Compound  Symmetry  Case  Functional  Largest atomic magnetic moment from PBEsol+U+V [μB]
tavorite-type Fe(SO₄)F  C2/c, No. 15  element: Fe  PBEsol+U+V (U and V by linear response)  3.96
Na5FeO3  Cmc21  element: Fe  PBEsol+U+V (U and V by linear response)  2.69